Simulation summary

1. BaSrSb2O4Cl2 (Amm2): r2SCAN+D3(BJ)-ATM ΔEf -2.36 eV atom⁻¹
2. Ag1 Mg1 Sr1 (#129): HSE ΔEf -0.21 eV atom⁻¹
3. Ca1 O3 Zr1 (#161): DFT-LDA ΔEf -3.68 eV atom⁻¹; vs expt.: Ca1 O3 Zr1 (Pnma): formation enthalpy -1765.2 kJ/mol (298 K)
4. rock-salt BP: HSE (remark: doubtful: it includes the strain energy of another functional's geometry) ΔEf 0.76 eV atom⁻¹; vs expt.: BP (cubic, F-43m): formation enthalpy -27.6 kcal/mol, or -0.598 eV/atom (298 K)
5. TiNbMo6 (P4/mmm): HSE (remark: doubtful: it includes the strain energy of another functional's geometry) ΔEf -0.09 eV atom⁻¹
6. Cd1 I2 O2 Pb2 (#12): r2SCAN+rVV10 ΔEf -1.22 eV atom⁻¹
7. Ge2 La2 N1 Sc2 (#139): HSE ΔEf -1.31 eV atom⁻¹
8. half-Heusler TiRhSb (F-43m): MS2 ΔEf -0.88 eV atom⁻¹
9. Sc2Te2O6ClF (Pm): r2SCAN+D3(BJ) (remark: doubtful: it includes the strain energy of another functional's geometry) ΔEf -2.34 eV atom⁻¹
10. Al2 Ga1 In2 P5 (#160): r²SCAN ΔEf -0.52 eV atom⁻¹
11. Al2 Ga1 Sb3 (#20): r²SCAN ΔEf -0.26 eV atom⁻¹
12. Be1 S1 Se4 Zn4 (#160): MACE-MPA-0 (machine-learned potential) ΔEf -0.73 eV atom⁻¹
13. Ca1 Mg1 S3 Sr1 (#15): MACE-MPA-0+D3(BJ) (machine-learned potential) ΔEf -2.01 eV atom⁻¹
14. CaMgAu2In2 (P-3m1): PET-MAD-S 1.6 (machine-learned potential) ΔEf -0.57 eV atom⁻¹
15. Cs4 S4 Se1 Te1 (#8): r²SCAN ΔEf -1.02 eV atom⁻¹
16. TiNi3Li2 (P4/mmm): DFT-LDA (remark: doubtful: it includes the strain energy of another functional's geometry) ΔEf -0.12 eV atom⁻¹
17. Mo4GaC2As (P-6m2): PET-OMAD-S (machine-learned potential) ΔEf -0.16 eV atom⁻¹
18. AlNbO4 (F-43m): GGA-PBEsol ΔEf -2.79 eV atom⁻¹
19. Al2 In1 N1 P2 (#44): PET-OMat-S+D3(BJ) (machine-learned potential) ΔEf -0.55 eV atom⁻¹
20. Al1 In4 P1 Sb4 (#119): HSE (remark: doubtful: it includes the strain energy of another functional's geometry) ΔEf -0.23 eV atom⁻¹
21. As1 Bi1 Y2 (#129): r2SCAN+SOC ΔEf -1.01 eV atom⁻¹
22. alpha-GeSe: r2SCAN+rVV10 ΔEf -0.21 eV atom⁻¹; vs expt.: formation enthalpy -0.26066 eV/atom (298.15 K)
23. Al1 As5 Ga2 Tl2 (#160): r2SCAN+SOC ΔEf -0.25 eV atom⁻¹
24. Ge1 La2 Zn3 (#25): HSE ΔEf -0.56 eV atom⁻¹
25. Hf1 Te4 (#124): r²SCAN ΔEf -0.58 eV atom⁻¹
26. Li1 S1 Sb1 (#11): GGA-PBEsol ΔEf -0.73 eV atom⁻¹
27. In2SnTe5 (P1): GGA-PBEsol ΔEf -0.14 eV atom⁻¹
28. Co1 Y3 Zn2 (#123): GGA-PBEsol ΔEf -0.27 eV atom⁻¹
29. O6 Pd1 Sr2 Zr1 (#225): mBEEF ΔEf -2.67 eV atom⁻¹
30. Ga3 In2 N5 (#119): r²SCAN ΔEf -0.38 eV atom⁻¹
31. Al1 Ga1 In3 Sb5 (#8): r²SCAN ΔEf -0.24 eV atom⁻¹
32. In1 N1 Sr1 (#129): r2SCAN+rVV10 ΔEf -0.65 eV atom⁻¹